Q: What does r²SCAN on HSE06 geometries give for a complex of Ga-site Ca and Ga-site Fe in hexagonal GaN (charge -1, spin 5/2, about Cs symmetry, nucleus: Ca with 4 N at 2.22 to 2.24 Å, part of the defect, 3.17 Å from the atom with the most spin) (remark: the isotropic part lacks core polarization)?
A: The isotropic hyperfine coupling constant a_iso of ⁴³Ca is -0.74 MHz and the anisotropic ⁴³Ca hyperfine constant b (A∥ = a + 2b) is -0.18 MHz.

Task: estimate the HSE06 result for a complex of Al-site Mg and O-site N in alpha-Al2O3 (charge -1, spin 1/2, about C1 symmetry, nucleus: N with 3 Al at 1.86 to 1.96 Å and 1 Mg at 2.18 Å, part of the defect and with the most spin).
Answer: isotropic ¹⁴N hfcc 19.3 MHz, nitrogen-14 anisotropic hyperfine parameter (A∥ − a)/2 39.0 MHz, ¹⁴N quadrupole coupling constant e²qQ/h 6.28 MHz, η 0.15, atomic spin population (Voronoi partitioning) 0.840 electrons and Ns↑ − Ns↓ in the atom's PAW sphere 0.018 electrons

Task: estimate the PBEsol result for the band of the bend of OH bonded to two Zn (the higher in wavenumber of 2 such; one mode per cell) at the reacting site before the step O-H* + Si(OEt)4 → O-Si(OEt)3* + EtOH on amorphous InGaZnO4 with 6.9 OH/nm² (slab model with a cell area of 1.2 nm²) (remark: not checked against measurements; one small patch, and a learned potential made the glass).
Answer: IIR per cell (E ⊥ surface) 1.4 km/mol

Q: What does optB88-vdW//rev-vdW-DF2 give for Hf(HCl)Cp2NCl adsorbed on Hf/N-terminated HfN(100) (remark: the same calculation in rev-vdW-DF2 missed its lab check; some starts fell apart, so it may be short-lived)?
A: The reaction energy of formation from solid hafnium and the gases CH4, HCl, NH3 and H2 is 5.46 eV.

Q: What does RPBE on rescaled r²SCAN geometries give for an extra H atom in amorphous Ta4N (in one cell, at the most stable site, with nearby atoms Ta 1.96, Ta 2.00, Ta 2.05, Ta 2.06 Å away, without zero-point energy) (remark: not checked against measurements; a learned potential made the glass)?
A: The solution energy per atom at the energetically most favourable site, relative to H2(g) is -0.40 eV.

Q: What does r²SCAN ΔSCF on r²SCAN+rVV10 geometries give for a surface Si atom (bonded to F and 3 O, and to N of the adsorbate; 1.2 Å below the adsorbate-free surface's top heavy atom) beside intact adsorbed Sn(NMe2)4 on α-cristobalite SiO2(101) with 4.9 F per nm² (coverage 0.61 per nm²) (remark: its lab check passed, but had no case like this)?
A: The Si 2p3/2 core-level binding energy (CLBE, from the surface's pre-adsorption vacuum level, aligned to one measured peak) is 109.40 eV, the binding energy offset of the silicon 2p3/2 photoemission peak from the substrate's own peak is -0.38 eV, the initial-state contribution to the Si 2p3/2 core-level shift relative to the substrate peak is 0.02 eV and the Si 2p3/2 XPS shift due to final-state effects, measured from the substrate's own peak is -0.40 eV.

Task: estimate the r²SCAN+rVV10 result for the reaction CH3* + H* → CH4(g) (recombinative desorption) at two bonded surface atoms (In-CH3 and P-H) on otherwise bare InP(110) (1.47 nm² simulation cell).
Answer: d(C–H) at the TS (bond formed) 1.60 Å, d(In–C) at the TS (bond cleaved) 2.34 Å, d(P–H) at the TS (bond cleaved) 1.70 Å and νi(TS), lower bound 1244 cm⁻¹

Q: What does r²SCAN-D4//ωB97X-D3(BJ) give for the reactant complex of the gas-phase protolysis NbH3Cp2 + HCOOH → NbH2(HCOO)Cp2 + H2 (multiplicity = 1) (remark: not checked against measurements)?
A: The enthalpy relative to the separated reactants at 298 K is -38.7 kJ mol⁻¹.

Task: estimate the HSE06 on r²SCAN geometries result for an O atom (bonded to 3 In at 2.01 to 2.20 Å) in amorphous In-Ga-O with In:Ga = 3:1 (quenched sample no. 5, free of defects) (remark: such values missed their lab check; a learned potential made the glass).
Answer: ¹⁷O QCC (C_Q) 5.01 MHz

Task: estimate the r2SCAN result for the Si_2O≡Si• dangling bond with added NH2, near the HfO2/Si(001) interface (0.6 Å inside the Si from interface 2, where its bottom (001) surface meets HfO2) (remark: one site in one model; the site was built around H, so may be tight; a lower structure may be missing; the passivant also bonds to other atoms; its depth differs with its charge; not checked against measurements).
Answer: passivation reaction energy (negative if exothermic) exchanging atoms with N2 molecules and H2 molecules at a Fermi level at mid-gap of Si -2.79 eV and ΔE_rxn for passivation (NH3 in, 1/2 H2 out, EF at Si midgap, neg. = exothermic) -1.80 eV

Task: estimate the RPBE on r²SCAN geometries result for one impact of a neutral 50 eV Ar atom on H/Si(100)-(2×1) (two H per dimer, one on each atom) (normal incidence, impact parameter 0.35 Å to H (1.4 Å above the top) and 0.28 Å to Si (at the top), slab at 0 K, at the instant of peak force on the projectile) (remark: not checked against measurements; one trajectory, not a mean).
Answer: E_pot − E_pot(slab at rest, projectile at ∞) 18.79 eV

Task: estimate the r2SCAN result for an interstitial I atom in Ni3Si in Pm-3m (most stable site, I takes a site of Si and pushes that atom out, I next to 12 Ni, host Ni/Si displaced off the lattice sites).
Answer: minimum I-Ni distance 2.42 Å, distance from I to the nearest ideal Si lattice site (vacant) 0.02 Å and separation between the iodine atom and the closest vacant nickel lattice site 4.2 Å

Task: estimate the harmonic transition-state theory on rev-vdW-DF2 result for the loss of one H atom from adsorbed CH3CH(CH3)OH to the Rh(111) surface, leaving CH3C(CH3)OH* and H*, at a PF3 precoverage of 3.0 per nm² (periodic surface cell of 1.01 square nanometres) (remark: this method missed its lab check on clean surfaces' barriers; any barrier to entering the layer is left out; may be too fast, as any rise to the separated fragments isn't counted).
Answer: log10 of the reactive sticking coefficient at 300 °C, neglecting site blocking by the layer -1.7

Task: estimate the r2SCAN result for W-doped Σ7 (321)[-111] symmetric tilt grain boundary in fcc Cu (solute swapped for a Cu atom 3.4 Å from the plane of the boundary, one per 0.96 nm² of boundary area) (remark: this method missed its lab check).
Answer: segregation energy relative to a substitutional site in bulk Cu (negative = favorable segregation) -0.32 eV

Q: What does PBEsol ΔSCF on HSE06 geometries give for a Zr atom (bonded to 5 O at 2.03 to 2.14 Å; 2.1 Å from the defect's centre; 0.9 Å into the amorphous ZrO2 from the interface) at an O vacancy (charge 0; 1.9 Å into the amorphous ZrO2 from the interface) in a stack of non-crystalline ZrO2 layer over a non-crystalline Al2O3 underlayer (remark: atoms' shifts narrowly missed their lab check; one small model of the interface)?
A: The change in the same atom's Zr 3d binding energy on introducing the defect is -0.96 eV, the ΔEB^initial(Zr 3d) vs. the same atom without the defect is -0.36 eV and the Zr 3d ΔBE, final-state part (with defect minus without, same atom) is -0.60 eV.

Q: What does HSE06 give for Ge-site W in tetragonal GeO2 (charge +1, spin 1/2, about D2h symmetry, nucleus: O with 3 Ge at 1.87 to 1.91 Å, 4.42 Å from the atom with the most spin, mean of 8 alike)?
A: The ¹⁷O Fermi contact term is -0.99 MHz, the A_dip(¹⁷O) (A∥ = A_iso + 2A_dip) is -0.40 MHz, the nuclear quadrupole coupling constant of ¹⁷O is 8.03 MHz, the η is 0.07, the atomic spin population (Voronoi partitioning) is 0.002 electrons and the PAW-sphere p spin population of the atom is 0.001 electrons.

Task: estimate the TASK result for an As-vacancy defect close to the Al2O3-on-GaAs(001) interface (GaAs termination: Ga) (depth 1.7 Å in GaAs from interface 1, upper cation-terminated GaAs(001)/Al2O3 interface) (remark: one site in one model; a metastable level in HSE06; the defect moves or rebonds away from this site; includes a wider rearrangement of the stack; the same calculation in HSE06 missed its lab check).
Answer: trap energy ET − EV for the 0/-1 transition, with respect to the GaAs valence band 0.67 eV and trap energy ET − EV for the -1/-2 transition, with respect to the GaAs valence band 0.96 eV

Task: estimate the r2SCAN result for an O atom (bonded to 3 In and 1 Ga; 2.82 Å from the defect) at an O vacancy holding two H (charge +2; as one H on metal and a hydroxyl; the missing O was bonded to 1 In and 2 Ga; nearest metals Ga at 1.8 Å, Ga at 2.0 Å, In at 2.6 Å, In at 3.3 Å and In at 3.3 Å) in amorphous In-Ga-O with In:Ga = 2:1 (remark: not checked against measurements; a learned potential made the glass; includes a lasting rearrangement of the glass; without the cell's charged background, about 0.2 eV higher per unit of positive charge; with the core hole its sign may differ).
Answer: initial-state O 1s core-level binding energy shift relative to the O average in the defect-free film 0.05 eV and O 1s binding energy shift in the initial-state approximation, relative to the same atom without the defect 0.03 eV

Task: estimate the PBEsol result for an ordered alloy with Zn on 1 of 16 Ru sites in Ru in P63/mmc (neutral Ru15Zn cell of symmetry P-6m2, in tension along [0001], other stresses relaxed).
Answer: true tensile stress at 13.8% strain 34.2 GPa, true tensile stress at 15% strain 34.1 GPa and true tensile stress at 17.5% strain 32.9 GPa

Q: What does r2SCAN give for a Ga atom (bonded to 5 O; to 4 O without the defect; 2.44 Å from the defect) at interstitial H (charge +1; as a hydroxyl; nearest metals Ga at 2.4 Å, Zn at 2.7 Å, Ga at 2.8 Å, Zn at 2.8 Å and Ga at 3.4 Å) in amorphous Ga-Zn-O with Ga:Zn = 1:1 (remark: not checked against measurements; a learned potential made the glass; without the cell's charged background, about 0.2 eV higher per unit of positive charge; with the core hole its sign may differ)?
A: The initial-state Ga 1s core-level binding energy shift relative to the Ga average in the defect-free film is 0.15 eV and the Ga 1s binding energy shift in the initial-state approximation, relative to the same atom without the defect is 0.34 eV.

Task: estimate the PBE0-D3(BJ)/SMD//B3LYP-D4 with no outer waters result for the aqueous-phase ligand exchange between [WO2(OH)2(H2O)2] and C2H4O2 yielding [WO2(C2H3O2)(OH)(H2O)2] + H2O (ligand, in any protonation state: acetate) (remark: not checked against measurements, and ωB97M-V/SMD's mean absolute error on binding constants is 9.3 log units).
Answer: log Keq at 25 °C -0.4

Task: estimate the binary-encounter-Bethe (BEB) theory on G0W0 levels//ωB97X-D3(BJ) result for gaseous NFCl2 (name: dichlorofluoroamine) (remark: not checked against measurements).
Answer: total ionisation cross section σ_ion for 100 eV electrons 9.09 Å², total ionisation cross section σ_ion for 200 eV electrons 7.49 Å², total ionisation cross section σ_ion for 500 eV electrons 4.53 Å² and total ionisation cross section σ_ion for 1000 eV electrons 2.78 Å²

Q: What does ωB97M-V//r²SCAN+rVV10 give for the reaction MgCl2(en)* + 2 H* (on O) → Mg vacancy holding 2 H + MgCl2(en)(g) (en = ethylenediamine) at a top Mg atom (originally bonded to 5 O) on bare MgO(100) (1.41 nm² cell) (remark: not checked against measurements; a state may be metastable)?
A: The etch product desorption energy is 2.69 eV.

Q: What does ωB97M-V/C-PCM//B3LYP-D4 give for the aqueous cleavage of the Ti-O bond of Ti(OSiH3)2(OH)-OSiH3 (a cluster model of a silicate of Ti) by F⁻ (3 further explicit waters, etchant at 1 mol/L, a path on which the metal first binds the new group) (remark: this method missed its lab check; includes the metal's uptake of water; the metal may hold too few waters; forms with a further bridge, which can be much lower, were left out)?
A: The Gibbs free energy of the reactant complex relative to the separated reactants at 25 °C is 11.4 kJ mol⁻¹, the ΔG of TS1 for Ti-F bond formation at 25 °C with respect to the separate reactants is 28.5 kJ mol⁻¹, the free-energy difference at 25 °C (first intermediate, with the bond intact and a non-water entering group attached to the metal, minus separated reactants) is -19.4 kJ mol⁻¹, the relative Gibbs energy of TS2 (hydrogen transfer, 25 °C, separated reactants as zero) is 37.2 kJ mol⁻¹, the ΔG(separated reactants → Int2) at 25 °C, with the bond still intact and a new ligand other than water on the metal is 15.5 kJ mol⁻¹ and the Gibbs energy ΔG of the post-reactive complex relative to the reactants at infinite separation (25 °C) is 7.3 kJ mol⁻¹.

Task: estimate the PBEsol result for a single Fe adatom on monolayer MoTe2 (remark: the same calculation in r2SCAN+rVV10 missed its lab check on metal adatoms).
Answer: energy change on adsorbing an isolated atom on the surface (negative if bound) -2.385 eV

Task: estimate the HSE06 ΔSCF on r²SCAN geometries result for a complex of In-site Ga and In-site Si in bixbyite In2O3 (charge +1, on the In site with 6 O at 2.13 to 2.23 Å, atom: Si with 4 O at 1.67 to 1.70 Å, part of the defect) (remark: such values missed their lab check; the frozen core may make Si's shifts 10 to 20% too large).
Answer: Si 2p core-level shift with respect to Si_In in the +1 charge state -0.54 eV

Task: estimate the ωB97M-V//ωB97X-D3(BJ) result for gaseous MnCp(CO)2(NCMe) (name: (acetonitrile)dicarbonyl(cyclopentadienyl)manganese).
Answer: Mn 3d character of the added electron's orbital in the dissociated anion 39 %, C 2p character of the added electron's orbital in the dissociated anion 36 %, O 2p character of the added electron's orbital in the dissociated anion 20 %, fraction of the fragmented anion's excess-electron orbital lying outside the occupied free-atom shells 4 % and RMS orbital radius r_rms of the additional electron in the fragmented negative ion 1.8 Å

Q: What does optB88-vdW//rev-vdW-DF2 give for SiH2I2* dissociation to SiHI2* + H* on the (111) face of Si-terminated NiSi2 carrying 7.8 CO per nm² (periodic surface cell of 1.15 square nanometres) (remark: the same calculation in rev-vdW-DF2 missed its lab check on clean surfaces' barriers; the surface itself rearranges; the layer rearranges into a lower form than its reference; the layer has a lower arrangement that the search missed; counts from the reactant's rearranged layer; the top may be too high, as its layer is in a higher form than the reactant's; the layer is metastable)?
A: The activation energy from the adsorbed reactant is 1.08 eV.

Task: estimate the r²SCAN ΔSCF result for an In atom (neighbours O at 2.09, 2.14, 2.17, 2.23 and 2.46 Å; H at 1.83 Å; nearest metal Zn at 2.80 Å; 1.83 Å from the defect) at an O vacancy holding two H (charge 0; as two H on metals; the missing O was bonded to 3 In and 1 Zn; nearest metals Zn at 1.9 Å, In at 2.1 Å, In at 2.2 Å, In at 2.8 Å and In at 3.0 Å) in amorphous In-Zn-O with In:Zn = 1:1 (remark: not checked against measurements; a learned potential made the glass).
Answer: ΔBE(In 3d) relative to the In mean in the defect-free film -0.20 eV

Q: What does RPBE on r²SCAN geometries give for the recoil ejection of Cl from the surface of initially clean Al(111) surface with Cl at a coverage of 7.3 × 10¹⁴ cm⁻² (PKA: outermost Cl with 1 Cl–Al bond to the surface, direction: outward normal, cell: 0.83 nm², temperature: 0 K) (remark: the same calculation in r2SCAN missed its lab check on differences between elements' cohesive energies; may be of another electronic state than r2SCAN's)?
A: The single-point removal energy of neutral Cl with no geometry optimization is 4.91 eV.

Q: What does PBEsol give for anatase TiO2 with 1 Ga for Ti and 1 V for Ti in 16 formula units (lowest arrangement found, stress-free, space group P1, the ideal anatase cell's axes a ≤ b) (remark: not checked against measurements)?
A: The lattice parameter along the a axis is 3.757 Å, the lattice parameter b is 3.771 Å, the lattice parameter c is 9.558 Å, the cell volume per formula unit is 33.86 Å3 and the maximum deviation of the cell angles from 90° is 0.3 °.

Q: What does PBEsol on HSE06 geometries give for an O vacancy (charge 0; 0.5 Å into the amorphous Al2O3 from the interface; nearest its centre are Al at 1.4 Å, Al at 1.5 Å and O at 2.1 Å) in a stack of non-crystalline Al2O3 layer over a non-crystalline SiO2 underlayer (remark: atoms' shifts narrowly missed their lab check; one small model of the interface)?
A: The defect-induced initial-state Al 2p core-level shift for one atom 3.3 Å from the defect center is -0.14 eV, the defect-induced initial-state O 1s core-level shift for one atom 3.3 Å from the defect center is 0.00 eV, the defect-induced initial-state O 1s core-level shift for one atom 3.4 Å from the defect center is -0.23 eV, the defect-induced initial-state Si 2p core-level shift for one atom 3.5 Å from the defect center is -0.29 eV and the defect-induced initial-state Al 2p core-level shift for one atom 3.5 Å from the defect center is -0.12 eV.